DFT results

compound & case & functional & remark & activation energy of non-dissociative desorption at 250 °C (Arrhenius) [eV] & log10[k_des,mol (s⁻¹)] at 150 °C & log10[k_des,mol (s⁻¹)] at 250 °C & log10[k_des,mol (s⁻¹)] at 350 °C & log10[k_des,mol (s⁻¹)] at 450 °C \\
\hline
bare amorphous HfO2 & Mo(CO)6 adsorbed, 1.19 nm² cell & transition-state theory on ωB97M-V//r2SCAN+rVV10 & not checked against measurements; one patch of a glass that a learned potential made & 1.11 & 4.4 & 7.0 & 8.7 & 9.9 \\